First-principles data

According to r²SCAN+U, FeO7P2 (space group #14) has a volume of 14 Å³ per atom. According to r2SCAN, Ir3RuSi4Y2 (space group #115) has a bulk modulus of 188 GPa.